At the DFT-r2SCAN level, an In atom (neighbours O at 2.09, 2.14, 2.16, 2.17 and 2.26 Å; nearest metal Zn at 3.03 Å; 5.8 Å from the defect) at an O vacancy holding one H (charge 0; as H on metal; the missing O was bonded to 2 Ga and 1 Zn; nearest metals Ga at 1.7 Å, Zn at 2.0 Å, Ga at 2.8 Å, Ga at 3.3 Å and Ga at 3.3 Å) in amorphous phase of In-Ga-Zn-O with 1:3:2 cation stoichiometry (remark: a learned potential made the glass; it may ionize in a larger cell; this form is never the stable one in HSE06) shows a net s spin on the atom (in its PAW sphere) of 0.002 electrons, a net p spin on the atom (in its PAW sphere) of -0.001 electrons and a net d spin on the atom (in its PAW sphere) of 0.000 electrons. According to DFT-r2SCAN, an H atom (neighbours Zn at 1.65 Å (which has 3 O), In at 2.08 Å (5 O); nearest O at 2.48 and 2.62 Å) at interstitial H (charge 0; as H on metal; nearest metals Zn at 1.6 Å, In at 2.1 Å, Zn at 3.2 Å, In at 3.5 Å and Ga at 3.6 Å) in low-density amorphous InGaZnO$_4$ (4.75 g/cm³) (remark: a learned potential made the glass; the structure isn't a minimum in HSE06; this form is never the stable one in HSE06) has a net s spin on the atom (in its PAW sphere) of 0.147 electrons.